Computed values

According to DFT-r2SCAN, Bi1 Nb2 O8 Y1 (space group No. 5) has a largest squared coupling factor of the longitudinal thickness mode of 0.5 %, a maximum longitudinal piezoelectric coefficient d_33 of 6.3 pC/N, a piezoelectric coefficient e_33 along the direction of its maximum of 0.54 C/m², a largest transverse piezoelectric stress coefficient e31,f of a film clamped in plane of 1.08 C/m², a piezoelectric voltage coefficient g_33 along the direction of its maximum of 24.4 mV m/N and a max. harvester FoM e31,f²/ε of 5.1 GPa.